Simulation summary

According to HSE06, on the structure from r²SCAN+U, of the electrons alone, at long wavelengths, triclinic NiV2O6 has a RI of 2.242 and a n_max − n_min of 0.175.